First-principles data

With PET-MAD-S 1.6 (machine-learned potential), we obtain for In3GaNSb3 (Pm) a shear modulus (Hill average) of 23.03 GPa, a Young's modulus (Hill average) of 60.30 GPa, a Poisson's ratio (Hill average) of 0.309, a longitudinal speed of sound in a polycrystal of 3.729 km/s, a transverse speed of sound in a polycrystal of 1.960 km/s and an elastic Debye temperature of 216.3 K.